Simulation summary

According to HSE06-D3(BJ)//r²SCAN+rVV10 with a ωB97M-V cluster correction, the etch step (*O)3SiF + HCl(g) → (*O)2SiClF + *OH (HCl breaking the Si-O back bond) on amorphous SiO$_2$ surface with 1.4 free OH/nm² (at the Si that starts bonded to F at 1.58, O at 1.63, O at 1.63 and O at 1.65 Å, whose 1.65 Å bond breaks, 1.45 nm² cell) (remark: r2SCAN+rVV10 missed its lab check on barriers; one patch of a glass that a learned potential made; one site of one small amorphous model; other bonds change too; the surface is metastable, as it has a lower form) has an energy barrier from the adsorbed reactants to the transition state of 1.43 eV, an energy of the transition state with respect to the infinitely separated reactants of 1.04 eV, a reverse activation energy of 2.28 eV and a ΔE‡_overall (maximum of E$_j$ − E$_i$ with state j after state i) of 1.43 eV. According to rev-vdW-DF2//r²SCAN+rVV10, the reaction H2(g) + Cl* → H* + HCl(g) (exchange with a surface group; the two bonds swap partners) at a surface Si atom on Cl-terminated Si(001)-(2×1) under +1.5% biaxial strain (2.44 nm² cell) (remark: not checked against measurements) has an activation barrier from the adsorbed state of 1.88 eV, an E$_{TS}$ − E(separated reactants) of 1.84 eV and an E$_a$,rev (from adsorbed products) of 1.19 eV.